Calculated properties

With DFT-PBE, we obtain for a neutral Al interstitial in LaYAl6 (space group P-6m2) (48-atom host supercell) a N(E) within ~0.4 eV of E_F of 0.297 states/eV per atom.
With rSCAN, we obtain for a neutral vacant Si site (next to 1 Mo, 1 Nb, 5 Si and 3 W) in NbWMoSi6 (space group Fmm2) (27-atom simulation cell, with respect to the elemental phases) (remark: doubtful: it includes the strain energy of another functional's geometry) a formation enthalpy of 2.88 eV.